We ran rev-vdW-DF2 on adsorbed CH₃O on the Al-terminated ZrAl₃(110) slab in the D0₂₃ structure (remark: this method missed its lab check) and found that its energy of formation from CH₄(g), H₂O(g) and H₂(g) is -0.66 eV. When Mo on Ti's site in tetragonal SrTiO3 (I4/mcm) (net spin 2 μB at charge 0 and 3 μB at charge -1) is calculated with DD-r2SCAN (remark: depends on the cell's size; may include a distortion of the host itself), the total mass-weighted distortion ΔQ (0/-1) is 1.66 amu^½ Å and the largest atomic displacement between the 0 and -1 charge states is 0.09 Å. We ran r2SCAN+rVV10 on the band of the Hf-O stretch of OH bonded to Hf (3 modes per cell) on hydroxylated m-HfO₂(-111) with 2.3 terminal and 2.3 bridging OH groups per nm² (A_cell = 1.3 nm²) (remark: not checked against measurements) and found that its IR intensity per cell from the dynamic dipole normal to the surface is 160 km/mol. When the Al_Sn-Zn_Sn complex in rutile SnO₂ (charge -2, spin 1/2, about Cs symmetry, nucleus: O with 1 Al at 1.96 Å and 2 Sn at 2.05 to 2.06 Å, 2.69 Å from the atom with the most spin, mean of 2 alike) is calculated with r2SCAN on HSE06 geometries (remark: in a test radical the isotropic part was over 25% off the all-electron value), the isotropic hyperfine parameter a for ¹⁷O is -5.11 MHz and the electron–nuclear dipolar coupling constant T for ¹⁷O (A∥ = A_iso + 2T) is -6.17 MHz. We ran HSE06 ΔSCF on an N atom (bonded to 3 Ga at 1.83 to 1.85 Å; 2.2 Å from the defect's centre; 1.3 Å into the GaN from the interface at the Ga face (0001) of GaN) at a Ga vacancy (charge -3; 3.4 Å into the GaN from the interface at the Ga face (0001) of GaN) in a stack of Al2O3 on GaN(0001) (remark: atoms' shifts narrowly missed their lab check; one small model of the interface; the glass has partly ordered; includes a wider rearrangement of the stack) and found that its N 1s XPS peak shift towards higher binding energy from the mean peak position inside defect-free GaN is -2.30 eV. We ran r²SCAN on Br on O's site in ZnInGaO4 (R3m) (ordered model, (1 Ga + 3 Zn)-coordinated O site, charge +1) and found that its Br self-force constant along the softest principal axis is 8.8 eV/Å², its middle eigenvalue of the on-site force-constant matrix of Br is 9.4 eV/Å² and its on-site spring constant k_max of bromine in the direction of greatest stiffness is 9.4 eV/Å². We ran TASK on the Ga_As defect near the Al₂O₃/In₀.₅Ga₀.₅As(001) interface with cation termination (site 2.6 Å inside In₀.₅Ga₀.₅As from interface 1, where the upper (001) face of In₀.₅Ga₀.₅As, terminated by cations, meets Al₂O₃, with 2 Ga and 2 In nearest neighbours) (remark: one site in one model; includes a wider rearrangement of the stack; not converged with the cell's size; its depth differs with its charge; the same calculation in HSE06 missed its lab check) and found that its +2/0 trap level above the In₀.₅Ga₀.₅As valence band edge is 0.12 eV. When the aqueous conversion of [Ce(C2H3O3)(H2O)7]²⁺ (dodecahedral, doublet, ligand bound by 1 carboxyl O, protonated at alcohol O) to [Ce(C2H3O3)(H2O)8]²⁺ (capped square antiprismatic, doublet, ligand bound by 1 carboxyl O, protonated at alcohol O) (balanced by liquid water; ligand, in any protonation state: glycolate) is calculated with ωB97M-V/SMD//B3LYP-D4 with no outer waters (remark: not checked against measurements), the standard free energy change ΔG° at 25 °C is 11.8 kJ/mol.